First-principles data

am-HfO2 with a surface OH concentration of 6.7 per nm², N atom (bonded to 2 C and Mo; accepting an H bond from O) of intact adsorbed Mo(NMe2)4, coverage 0.84 per nm²
functional: HSE06 ΔSCF on r2SCAN+rVV10 geometries
remark: its lab check passed, but had no case like this; one small patch, and a learned potential made the glass; a lower magnetic state wasn't used; at best metastable, as a reacted form is lower
N 1s core-level binding energy (CLBE, from the surface's pre-adsorption vacuum level, aligned to one measured peak): 402.26 eV

bare β-Si3N4(0001), surface N atom (bonded to 2 Si, and to Si of the adsorbate; 0.3 Å below the adsorbate-free surface's top heavy atom) beside reacted trisilylamine (split into H6NSi3 (on N and Si) and 3 × H (on Si)), coverage 0.67 per nm²
functional: r2SCAN ΔSCF on r2SCAN+rVV10 geometries
remark: its lab check passed, but had no case like this; the surface is metastable, as it has a lower form; other products may be lower
N 1s core-level binding energy (CLBE, from the surface's pre-adsorption vacuum level, aligned to one measured peak): 403.51 eV
binding energy offset of the nitrogen 1s photoemission peak from the substrate's own peak: 0.88 eV
N 1s CLS in the initial-state approximation, relative to the substrate peak: 0.80 eV
relaxation contribution to the N 1s chemical shift with respect to the substrate peak: 0.08 eV